{"formula": "iridium (Ir)", "sg": "Fm-3m", "case": "cleavage along a (111) plane doped with Pb at Ir sites, Pb coverage 3.91 atoms nm⁻² or 1 per 4 primitive 1×1 cells, no net cell charge, cleavage through a 2.22 Å interlayer gap", "xc": "r2SCAN", "remark": "not checked against measurements", "change in rigid work of separation per Pb atom relative to the pure crystal [eV]": -1.80, "critical cleavage stress σ_c for rigid separation [GPa]": 32.3, "change in peak cohesive stress (σ_max − σ_max,pure)/σ_max,pure [%]": -23.9}